DFT results

| formula | symmetry | system | functional | remark | result |
|---|---|---|---|---|---|
| MoNbTe<sub>8</sub>V<sub>2</sub> | Pmm2, no. 25 | neutral vanadium vacancy (Vac<sub>V</sub>) (site 2 of 2), calculated in a cell of 24 atoms | r²SCAN+rVV10 | doubtful | net spin moment of the cell 1.776 μB |
| AlGa<sub>2</sub>N<sub>3</sub> | P-4m2, no. 115 | C on the N site (C<sub>N</sub>) (site 1 of 3), 1 out of 24 | DFT (r2SCAN) | doubtful | net spin moment of the cell 0.333 μB; largest spin moment on one atom 0.133 μB |
| Hg<sub>4</sub>Se<sub>3</sub>Te<sub>3</sub>Zn<sub>2</sub> | Pm, no. 6 | Au on the Hg site (Au<sub>Hg</sub>) (site 4 of 4), 1 out of 8 | SCAN+rVV10 | doubtful: the moment doesn't fit the electron count, so bands are partly filled on this k-mesh | net spin moment of the cell 0.629 μB; largest spin moment on one atom 0.105 μB |
| LaTaO<sub>4</sub> (lanthanum tantalate) | Cmc2<sub>1</sub>, no. 36 | Gd on the Ta site (Gd<sub>Ta</sub>), 1 out of 4 | AM05+U | - | net spin moment of the cell 7 μB; largest spin moment on one atom 6.861 μB |
| SiP<sub>2</sub>O<sub>7</sub> (silicon pyrophosphate) | P2<sub>1</sub>/c, no. 14 | In on the Si site (In<sub>Si</sub>), 1 out of 4 | DFT (PBEsol) | - | net spin moment of the cell 0.940 μB; largest spin moment on one atom 0.091 μB |
| BaFeS2O8 | P-3 | neutral O vacancy (3-fold site), 36-atom cell | DFT (PBEsol) | - | net spin moment of the cell 12 μB; largest spin moment on one atom 3.449 μB |
| Fe<sub>3</sub>Ge | Pm-3m, no. 221 | Ru on the Ge site (Ru<sub>Ge</sub>), 1 out of 8 | DFT (r2SCAN) | doubtful: the k-mesh, or the interpolation on it, may be too coarse | net spin moment of the cell 62.72 μB |
| Hf<sub>2</sub>S<sub>5</sub>Se<sub>3</sub>Sn<sub>2</sub> | P3m1, no. 156 | As on the S site (As<sub>S</sub>) (site 4 of 5), 1 out of 15 | mTASK | doubtful | net spin moment of the cell 1 μB; largest spin moment on one atom 0.160 μB |
| HfMgO<sub>6</sub>Y<sub>2</sub> | P2<sub>1</sub>/c, no. 14 | N on the O site (N<sub>O</sub>) (site 3 of 3), 1 out of 24 | r²SCAN+D3(BJ)-ATM | - | net spin moment of the cell 1 μB; largest spin moment on one atom 0.713 μB |
| O<sub>4</sub>SbSc | I4<sub>1</sub>md, no. 109 | neutral Sb vacancy (V<sub>Sb</sub>), calculated in a cell of 24 atoms | MS-B86bl | - | net spin moment of the cell 5 μB; largest spin moment on one atom 0.750 μB |
| CdO<sub>4</sub>Zn<sub>3</sub> | Pmn2<sub>1</sub>, no. 31 | Ag on the Cd site (Ag<sub>Cd</sub>), 1 out of 4 | DFT (PBEsol) | doubtful: the moment doesn't fit the electron count, so bands are partly filled on this k-mesh | net spin moment of the cell 0.863 μB; largest spin moment on one atom 0.213 μB |
| M-gadolinium tantalate | - | Nb on the Ta site (Nb<sub>Ta</sub>), 1 out of 4 | DFT (PBEsol) | - | net spin moment of the cell 28 μB; largest spin moment on one atom 6.872 μB |
| Nb<sub>2</sub>O<sub>8</sub>TiZn | P2, no. 3 | neutral Ti-on-Nb antisite defect (Ti<sub>Nb</sub>) (4-fold site), calculated in a cell of 24 atoms | hybrid DFT (HSE06) | - | net spin moment of the cell 1 μB |
| tetragonal silver gallium sulfide | - | Cd on the Ga site (Cd<sub>Ga</sub>), 1 out of 8 | r²SCAN+rVV10 | doubtful | net spin moment of the cell 0.409 μB; largest spin moment on one atom 0.020 μB |
| Cd<sub>2</sub>Te<sub>3</sub>Zn | P1, no. 1 | vanadium on the Zn site (site 2 of 2), 1 out of 4 | DFT (LDA) | doubtful: the moment doesn't fit the electron count, so bands are partly filled on this k-mesh | net spin moment of the cell 2.889 μB; largest spin moment on one atom 3.063 μB |
| HP2-silicon disulfide | - | Ir on the Si site (Ir<sub>Si</sub>) (site 1 of 3), 1 out of 12 | DFT (PBEsol) | - | net spin moment of the cell 1 μB; largest spin moment on one atom 0.348 μB |
| BaBr<sub>2</sub>F<sub>8</sub> (barium tetrafluorobromate) | I-4, no. 82 | neutral F vacancy (V<sub>F</sub>) (site 3 of 4), calculated in a cell of 44 atoms | DFT (PBEsol) | - | net spin moment of the cell 1 μB; largest spin moment on one atom 0.306 μB |
| Mo<sub>2</sub>S<sub>3</sub>Te | Pmm2, no. 25 | Bi on the Mo site (Bi<sub>Mo</sub>) (site 4 of 4), 1 out of 8 | optB88-vdW | doubtful | net spin moment of the cell 0.224 μB; largest spin moment on one atom 0.064 μB |
| Ge<sub>4</sub>HfO<sub>8</sub>Sn | P2/m, no. 10 | neutral Ge vacancy (V<sub>Ge</sub>) (site 2 of 2), calculated in a cell of 42 atoms | DFT (PBEsol) | doubtful: the moment doesn't fit the electron count, so bands are partly filled on this k-mesh | net spin moment of the cell 1 μB; largest spin moment on one atom 0.071 μB |
| GeHf<sub>2</sub>O<sub>8</sub>Ti | P2/m, no. 10 | neutral F interstitial defect (F<sub>i</sub>), calculated in a cell of 24 atoms | AM05 | - | net spin moment of the cell 1 μB; largest spin moment on one atom 0.286 μB |
| Hg2Zn2Se3Te | R3m | Sb substituting for Te, 1 in 4 | hybrid DFT (HSE06) | doubtful | net spin moment of the cell 0.000 μB; largest spin moment on one atom 0.001 μB |
| AlSb (aluminum antimonide) | - | Cr on the Al site (Cr<sub>Al</sub>), 1 out of 16 | r²SCAN+rVV10 | - | net spin moment of the cell 3 μB; largest spin moment on one atom 3.559 μB |
| Cs<sub>3</sub>KS<sub>2</sub> | P-4m2, no. 115 | neutral Cs vacancy (V<sub>Cs</sub>) (site 1 of 3), calculated in a cell of 24 atoms | DFT (PBEsol) | - | net spin moment of the cell 0.927 μB; largest spin moment on one atom 0.119 μB |
| In8P7Sb | R3m | neutral In vacancy (site 7 of 8), 48-atom cell | PBEsol+D3 | doubtful | net spin moment of the cell 0.001 μB; largest spin moment on one atom 0.000 μB |
| CdHgTe<sub>2</sub> | I-42d, no. 122 | Pb on the Cd site (Pb<sub>Cd</sub>), 1 out of 8 | DFT (LDA) | - | net spin moment of the cell 0.002 μB; largest spin moment on one atom 0.000 μB |
| magnesium aluminate spinel | - | Y on the Mg site (Y<sub>Mg</sub>), 1 out of 8 | TASK | doubtful | net spin moment of the cell 0.472 μB; largest spin moment on one atom 0.081 μB |
| MoO<sub>2</sub>Cl<sub>2</sub> (molybdenum dichloride dioxide) | - | N on the O site (N<sub>O</sub>) (site 2 of 2) in a sheet, x_N = 25% | LAK | - | net spin moment of the cell 1 μB; largest spin moment on one atom 0.434 μB |
| BaGa<sub>2</sub>Se<sub>4</sub> | Cccm, no. 66 | P on the Se site (P<sub>Se</sub>) (site 1 of 2), 1 out of 16 | PBEsol+D3 | - | net spin moment of the cell 1 μB; largest spin moment on one atom 0.619 μB |
| Ga<sub>6</sub>SSe<sub>5</sub> | P3m1, no. 156 | neutral Ga vacancy (V<sub>Ga</sub>) (site 6 of 6), calculated in a cell of 36 atoms | r²SCAN+D3(BJ) | doubtful | net spin moment of the cell 0.125 μB; largest spin moment on one atom 0.008 μB |
| LaFeO3 | Pnma | As substituting for O (5-fold site), 1 in 24 | HISS | - | net spin moment of the cell 31 μB; largest spin moment on one atom 4.189 μB |
| ilmenite-type zinc metasilicate | R-3, no. 148 | Pt on the Zn site (Pt<sub>Zn</sub>), x_Pt = 25% | r²SCAN+rVV10 | - | net spin moment of the cell 2 μB; largest spin moment on one atom 1.273 μB |
| As<sub>2</sub>Ga<sub>6</sub>PSb<sub>3</sub> | P3m1, no. 156 | neutral H interstitial defect (H<sub>i</sub>), calculated in a cell of 36 atoms | hybrid DFT (HSE06) | doubtful | net spin moment of the cell 0.500 μB; largest spin moment on one atom 0.034 μB |